Simulation summary

PBEsol on HSE06 geometries predicts that the Mg–Na complex (Mg(Si)–Na(i)) in alpha-quartz SiO2 (charge 0, spin 1/2, about C1 symmetry, nucleus: Na with 6 O at 2.19 to 2.46 Å, part of the defect, 2.46 Å from the atom with the most spin) has a quadrupole coupling eQVzz/h of ²³Na of -5.27 MHz and a net spin on the atom (in its Voronoi cell) of -0.003 electrons.
DD-PBE0 on HSE06 geometries gives the Au–Na complex (Au(Si)–Na(i)) in Si (charge +1, spin 1/2, about Cs symmetry, nucleus: Na with 9 Si at 2.52 to 2.84 Å and 1 Au at 2.68 Å, part of the defect, 4.47 Å from the atom with the most spin) (remark: the ground state is unsure) a quadrupole coupling eQVzz/h of ²³Na of -0.45 MHz and a net spin on the atom (in its Voronoi cell) of 0.006 electrons.